Calculated properties

| crystal | symmetry | method | remark | result |
|---|---|---|---|---|
| NaFeI4 | No. 82 | r²SCAN+U+rVV10 | - | avg. spin mag. moment per Fe (own + induced) 5 μB |
| V2PtN | No. 166 | DFT (r2SCAN) | With all its spins parallel, the crystal lies 5.4 meV per spin above this order in r2SCAN, which is far less than in the model. So its spins don't follow the model, and none of these values can be relied on | avg. spin mag. moment per V (own + induced) 0.67 μB |
| TlCuAsO4 | No. 15 | r²SCAN+U | - | avg. spin mag. moment per Cu (own + induced) 1 μB |
| Ti2VCl6 | No. 12 | r²SCAN+U+rVV10 | - | avg. spin mag. moment per Ti (own + induced) 2 μB; avg. spin mag. moment per V (own + induced) 3 μB |
| MnScInS3 | No. 62 | DFT (r2SCAN) | - | avg. spin mag. moment per Mn (own + induced) 4.86 μB |
| CaNi2RuO6 | No. 146 | DFT (r2SCAN) | - | avg. spin mag. moment per Ru (own + induced) 2.67 μB |
| iron phosphorus trisulfide | No. 2 | DFT (r2SCAN) | - | avg. spin mag. moment per Fe (own + induced) 3.93 μB |
| InMoO4 | C2/c | r²SCAN+U | - | avg. spin mag. moment per Mo (own + induced) 1 μB |